Li4TiO4 (Cmcm, #63) (uniaxially strained by +1% along [001], zero transverse strain) was studied in PBE (remark: doubtful), where its directional harmonic mean hole mass ⟨1/mh*⟩⁻¹ equals 2.059 m₀.
Ba2TiSnO6 (P4/mmm, #123) (under biaxial strain of -1% in the (001) plane) was studied in LDA, where its directional harmonic mean hole mass ⟨1/mh*⟩⁻¹ equals 1.305 m₀.
Within mBJ, InAlS3 (R-3c, #167) is found to have a directional harmonic mean hole mass ⟨1/mh*⟩⁻¹ of 0.502 m₀.
Within r2SCAN, Cd3Zn4O7 (Imm2, #44) is found to have a directional harmonic mean hole mass ⟨1/mh*⟩⁻¹ of 0.289 m₀.